Relaxed structures from a DFT study of anatase TiO2 with 1 Lu for Ti and 1 interstitial H in 16 formula units; lowest arrangement found, stress-free

They can include metastable forms, forms that only their symmetry keeps from distorting, and reference structures, such as a clean host or a free molecule. Many lattices were held, and may come from another functional. Learned potentials proposed many of the starting structures, and made any amorphous part.

A crystal, started in the anatase structure (LuTi15HO32), loosely relaxed in PBEsol with the lattice free:
{"group": "Pm", "cell": {"a": 7.573, "b": 7.626, "c": 9.634, "beta": 90.2}, "sites": [["H", "1b", 0.0759, 0.5, 0.7468], ["Lu", "1b", 0.254, 0.5, 0.497], ["O", "1a", 0.0011, 0, 0.4563], ["O", "1a", 0.2487, 0, 0.7292], ["O", "1a", 0.2509, 0, 0.2955], ["O", "1a", 0.5005, 0, 0.041], ["O", "1a", 0.503, 0, 0.4539], ["O", "1a", 0.7401, 0, 0.7063], ["O", "1a", 0.7514, 0, 0.292], ["O", "1a", 0.9971, 0, 0.0422], ["O", "1b", 0.2043, 0.5, 0.7289], ["O", "1b", 0.2518, 0.5, 0.2727], ["O", "1b", 0.5037, 0.5, 0.0376], ["O", "1b", 0.5185, 0.5, 0.4437], ["O", "1b", 0.7529, 0.5, 0.2763], ["O", "1b", 0.7621, 0.5, 0.7038], ["O", "1b", 0.9892, 0.5, 0.4415], ["O", "1b", 0.9966, 0.5, 0.0342], ["O", "2c", 0.2494, 0.2453, 0.9626], ["O", "2c", 0.2585, 0.2341, 0.5588], ["O", "2c", 0.4979, 0.2657, 0.792], ["O", "2c", 0.5022, 0.2479, 0.2042], ["O", "2c", 0.7475, 0.2453, 0.9555], ["O", "2c", 0.7525, 0.2491, 0.5431], ["O", "2c", 0.9961, 0.2456, 0.7941], ["O", "2c", 0.9999, 0.2478, 0.2037], ["Ti", "1a", 0.2517, 0, 0.4981], ["Ti", "1a", 0.5029, 0, 0.2476], ["Ti", "1a", 0.7506, 0, 0.4999], ["Ti", "1a", 0.9998, 0, 0.2482], ["Ti", "1b", 0.009, 0.5, 0.2402], ["Ti", "1b", 0.5121, 0.5, 0.2427], ["Ti", "1b", 0.7547, 0.5, 0.4945], ["Ti", "2c", 0.254, 0.235, 0.7601], ["Ti", "2c", 0.5, 0.2503, 0.0026], ["Ti", "2c", 0.7504, 0.2502, 0.7474], ["Ti", "2c", 0.9948, 0.248, 0.0011]]}

A crystal, started in the anatase structure (LuTi15HO32), relaxed in PBEsol with the lattice free:
{"group": "Pm", "cell": {"a": 7.578, "b": 7.581, "c": 9.684, "beta": 90.33}, "sites": [["H", "1a", 0.3125, 0, 0.2377], ["Lu", "1b", 0.5035, 0.5, 0.9991], ["O", "1a", 0.0036, 0, 0.7921], ["O", "1a", 0.0212, 0, 0.2058], ["O", "1a", 0.2502, 0, 0.5403], ["O", "1a", 0.2531, 0, 0.9539], ["O", "1a", 0.4425, 0, 0.2314], ["O", "1a", 0.5027, 0, 0.7952], ["O", "1a", 0.7537, 0, 0.5438], ["O", "1a", 0.7564, 0, 0.9541], ["O", "1b", 0.0016, 0.5, 0.7783], ["O", "1b", 0.2381, 0.5, 0.9446], ["O", "1b", 0.2469, 0.5, 0.5389], ["O", "1b", 0.5018, 0.5, 0.7741], ["O", "1b", 0.506, 0.5, 0.2269], ["O", "1b", 0.7544, 0.5, 0.5357], ["O", "1b", 0.7662, 0.5, 0.9404], ["O", "1b", 0.9869, 0.5, 0.204], ["O", "2c", 0.0006, 0.2486, 0.4555], ["O", "2c", 0.0026, 0.2493, 0.0441], ["O", "2c", 0.2478, 0.2635, 0.2952], ["O", "2c", 0.251, 0.2477, 0.7036], ["O", "2c", 0.5019, 0.2495, 0.4621], ["O", "2c", 0.5162, 0.2303, 0.0619], ["O", "2c", 0.7506, 0.2311, 0.294], ["O", "2c", 0.7533, 0.2477, 0.7037], ["Ti", "1a", 0.0032, 0, 0.9991], ["Ti", "1a", 0.2506, 0, 0.7464], ["Ti", "1a", 0.502, 0, 0.9943], ["Ti", "1a", 0.7554, 0, 0.7491], ["Ti", "1b", 0.0009, 0.5, 0.9941], ["Ti", "1b", 0.2425, 0.5, 0.7442], ["Ti", "1b", 0.7443, 0.5, 0.7419], ["Ti", "2c", 0.0036, 0.2522, 0.2487], ["Ti", "2c", 0.2493, 0.2513, 0.5008], ["Ti", "2c", 0.507, 0.2591, 0.2615], ["Ti", "2c", 0.7548, 0.2483, 0.5021]]}

A crystal, started in the anatase structure (LuTi15HO32), relaxed in r2SCAN+rVV10 with the lattice free:
{"group": "Pm", "cell": {"a": 7.586, "b": 7.592, "c": 9.661, "beta": 90.29}, "sites": [["H", "1a", 0.3167, 0, 0.2394], ["Lu", "1b", 0.5029, 0.5, 0.9989], ["O", "1a", 0.0034, 0, 0.7914], ["O", "1a", 0.0213, 0, 0.206], ["O", "1a", 0.2507, 0, 0.5394], ["O", "1a", 0.2527, 0, 0.954], ["O", "1a", 0.4449, 0, 0.234], ["O", "1a", 0.5026, 0, 0.7946], ["O", "1a", 0.7529, 0, 0.5436], ["O", "1a", 0.7561, 0, 0.9547], ["O", "1b", 0.0014, 0.5, 0.7782], ["O", "1b", 0.2378, 0.5, 0.9451], ["O", "1b", 0.2459, 0.5, 0.5387], ["O", "1b", 0.5015, 0.5, 0.7731], ["O", "1b", 0.5093, 0.5, 0.2273], ["O", "1b", 0.7552, 0.5, 0.5352], ["O", "1b", 0.7655, 0.5, 0.941], ["O", "1b", 0.9852, 0.5, 0.2047], ["O", "2c", 0.0006, 0.2481, 0.4558], ["O", "2c", 0.0024, 0.2494, 0.0436], ["O", "2c", 0.2479, 0.2646, 0.2945], ["O", "2c", 0.2506, 0.2477, 0.7039], ["O", "2c", 0.5018, 0.2508, 0.4625], ["O", "2c", 0.5139, 0.2302, 0.0613], ["O", "2c", 0.7505, 0.2296, 0.2936], ["O", "2c", 0.7533, 0.2478, 0.7041], ["Ti", "1a", 0.0035, 0, 0.9994], ["Ti", "1a", 0.2501, 0, 0.7462], ["Ti", "1a", 0.5021, 0, 0.9938], ["Ti", "1a", 0.7554, 0, 0.7491], ["Ti", "1b", 0.0002, 0.5, 0.9936], ["Ti", "1b", 0.2437, 0.5, 0.7443], ["Ti", "1b", 0.7454, 0.5, 0.7419], ["Ti", "2c", 0.0033, 0.2523, 0.2485], ["Ti", "2c", 0.2493, 0.2515, 0.5006], ["Ti", "2c", 0.5072, 0.2594, 0.2614], ["Ti", "2c", 0.7548, 0.2481, 0.5021]]}

A crystal, started in the anatase structure (LuTi15HO32), relaxed in LDA with the lattice free:
{"group": "Pm", "cell": {"a": 7.514, "b": 7.518, "c": 9.601, "beta": 90.3}, "sites": [["H", "1a", 0.3036, 0, 0.2326], ["Lu", "1b", 0.5042, 0.5, 0.9997], ["O", "1a", 0.004, 0, 0.7924], ["O", "1a", 0.0272, 0, 0.2065], ["O", "1a", 0.249, 0, 0.5399], ["O", "1a", 0.2537, 0, 0.9542], ["O", "1a", 0.4357, 0, 0.2277], ["O", "1a", 0.5031, 0, 0.795], ["O", "1a", 0.7543, 0, 0.5441], ["O", "1a", 0.7564, 0, 0.9549], ["O", "1b", 0.0021, 0.5, 0.7788], ["O", "1b", 0.2387, 0.5, 0.9452], ["O", "1b", 0.2477, 0.5, 0.539], ["O", "1b", 0.5018, 0.5, 0.7742], ["O", "1b", 0.507, 0.5, 0.2279], ["O", "1b", 0.7538, 0.5, 0.5351], ["O", "1b", 0.7664, 0.5, 0.9407], ["O", "1b", 0.9851, 0.5, 0.2046], ["O", "2c", 0.0004, 0.2491, 0.4558], ["O", "2c", 0.002, 0.2492, 0.0441], ["O", "2c", 0.2479, 0.2661, 0.2951], ["O", "2c", 0.2515, 0.2477, 0.704], ["O", "2c", 0.5016, 0.2476, 0.4624], ["O", "2c", 0.5188, 0.2308, 0.062], ["O", "2c", 0.7505, 0.2279, 0.2939], ["O", "2c", 0.7536, 0.2479, 0.7041], ["Ti", "1a", 0.0038, 0, 0.9989], ["Ti", "1a", 0.2514, 0, 0.7466], ["Ti", "1a", 0.5025, 0, 0.9952], ["Ti", "1a", 0.7553, 0, 0.7494], ["Ti", "1b", 0.0011, 0.5, 0.9941], ["Ti", "1b", 0.2477, 0.5, 0.7444], ["Ti", "1b", 0.7491, 0.5, 0.742], ["Ti", "2c", 0.0021, 0.2522, 0.249], ["Ti", "2c", 0.2489, 0.2513, 0.5008], ["Ti", "2c", 0.5049, 0.2581, 0.2612], ["Ti", "2c", 0.754, 0.2481, 0.5019]]}
